{"compound": "process Ti(NH)F2(a) → Ti(HF)NF(a) at the N/Ti-terminated TiN(100) surface", "method": "RPBE//rev-vdW-DF2", "activation barrier from the adsorbed reactant [eV]": 2.84}
{"compound": "RuHF₄* dissociation to RuF₄* + H* at the (0001) surface of ruthenium", "method": "rev-vdW-DF2", "remark": "this method missed its lab check; further bonds break past the saddle", "activation barrier from the adsorbed reactant [eV]": 0.17}
{"compound": "AlHCl₂* dissociation to AlCl₂* + H* at the (111) surface of iridium", "method": "optB88-vdW//rev-vdW-DF2", "remark": "the same calculation in rev-vdW-DF2 missed its lab check; a bond is so stretched that an adsorbate may be little more than its pieces", "activation barrier from the adsorbed reactant [eV]": 0.20}
{"compound": "the reaction CCN* → CN* + C* on Al-terminated Al3Ta(110)", "method": "RPBE//rev-vdW-DF2", "remark": "the saddle has no imaginary mode on a rigid slab; the barrier may be too low, as DFT didn't follow the whole path", "activation barrier from the adsorbed reactant [eV]": 2.29}
{"compound": "surface reaction CFC(O)O_ads → CC(O)O_ads + F_ads on single-crystal Rh(211)", "method": "r2SCAN+rVV10//rev-vdW-DF2", "remark": "the same calculation in rev-vdW-DF2 missed its lab check; the slab's lower magnetic state isn't used", "activation barrier from the adsorbed reactant [eV]": 0.66}
{"compound": "reaction Mo((CH3)3CN)2(N(CH3)2)2* → Mo(CH3C(CH2)(CH3)N)((CH3)3CN)(N(CH3)2)2* + H* on Mo(111)", "method": "r2SCAN+rVV10//rev-vdW-DF2", "remark": "the same calculation in rev-vdW-DF2 missed its lab check", "activation barrier from the adsorbed reactant [eV]": 0.58, "energy of the transition state relative to the gas-phase reactant [eV]": -5.00}
{"compound": "reaction AlH3(N(CH3)3)* → AlH3* + N(CH3)3* on Al-terminated θ-CuAl2(001)", "method": "optB88-vdW//rev-vdW-DF2", "remark": "the same calculation in rev-vdW-DF2 missed its lab check", "activation barrier from the adsorbed reactant [eV]": 0.81, "energy of the transition state relative to the gas-phase reactant [eV]": -0.91}
{"compound": "reaction Hacac* → acac* + H* on Si-terminated CoSi2(111)", "system": "Hacac: acetylacetone (enol), acac: acetylacetonate", "method": "rev-vdW-DF2", "remark": "this method missed its lab check", "activation barrier from the adsorbed reactant [eV]": 0.57, "energy of the transition state relative to the gas-phase reactant [eV]": -0.31}
{"compound": "AlHF(ads) → AlF(ads) + H(ads) on NiAl(110) with mixed Al/Ni termination", "method": "optB88-vdW//rev-vdW-DF2", "remark": "the same calculation in rev-vdW-DF2 missed its lab check", "activation barrier from the adsorbed reactant [eV]": 0.07}
{"compound": "MoOCl2* dissociation to MoCl2* and O* on Mo/Si-terminated t-MoSi2(110)", "method": "RPBE//rev-vdW-DF2", "activation barrier from the adsorbed reactant [eV]": 0.67}
{"compound": "surface reaction CH3C(CH2)(CH3)NH2(ads) → CH3C(CH2)2NH2(ads) + H(ads) on the Mo/N-terminated (001) plane of β-Mo2N", "method": "RPBE//rev-vdW-DF2", "activation barrier from the adsorbed reactant [eV]": 0.97}
{"compound": "breakup of surface-bound CH3CCH2 into surface-bound CH3CCH and H fragments on (021)-oriented, Si-terminated C49 TiSi2 (crystal axes chosen so that a < c < b)", "method": "RPBE//rev-vdW-DF2", "activation barrier from the adsorbed reactant [eV]": 0.68}
{"compound": "surface reaction SiH2F2_ads → SiH2F_ads + F_ads on single-crystal W(110)", "method": "rev-vdW-DF2", "remark": "this method missed its lab check; it probably has a faster way to split", "activation barrier from the adsorbed reactant [eV]": 0.41, "energy of the transition state relative to the gas-phase reactant [eV]": -1.86}
{"compound": "Al(N(CH3)2)2(MeC(NMe)2)* dissociation to Al(N(CH3)2)(MeC(NMe)2)* + N(CH3)2* on Al/Sc-terminated Al3Sc(111)", "system": "Me-amd: N,N'-dimethylacetamidinate", "method": "rev-vdW-DF2", "remark": "this method missed its lab check; the barrier may be too low, as DFT didn't follow the whole path", "activation barrier from the adsorbed reactant [eV]": 0.36, "energy of the transition state relative to the gas-phase reactant [eV]": -1.47}
{"compound": "the reaction chain-C6* → CCCCC* + C* on Ni-terminated δ-Ni2Si(100) (axes b < a < c)", "system": "chain-C6: a chain of bare carbon atoms", "method": "rev-vdW-DF2", "remark": "this method missed its lab check; the barrier may be too low, as DFT didn't follow the whole path", "activation barrier from the adsorbed reactant [eV]": 1.61}
{"compound": "the reaction Ta(CH3)(NH3)Cl2* → Ta(CH3)(NH2)Cl2* + H* on N-terminated ε-TaN(10-11)", "method": "rev-vdW-DF2", "remark": "this method missed its lab check", "activation barrier from the adsorbed reactant [eV]": 0.79}